Compound	System	Functional	Remark	Total electron-impact ionization cross section at 10 eV [Å²]	Total electron-impact ionization cross section at 12 eV [Å²]	Total electron-impact ionization cross section at 15 eV [Å²]	Total electron-impact ionization cross section at 20 eV [Å²]	Total electron-impact ionization cross section at 30 eV [Å²]	Total electron-impact ionization cross section at 50 eV [Å²]
gaseous MoF5(NiPr2)	name: (diisopropylamido)pentafluoromolybdenum	binary-encounter-Bethe (BEB) theory on Hartree-Fock orbitals with an ωB97M-V threshold	not checked against measurements	0.00534	0.200	0.711	4.11	11.8	19.7
gaseous SbCl2(NEt2)	name: dichloro(diethylamido)antimony	binary-encounter-Bethe (BEB) theory on G0W0 levels//ωB97X-D3(BJ)	not checked against measurements	0.166	0.969	3.97	9.95	18.2	24.5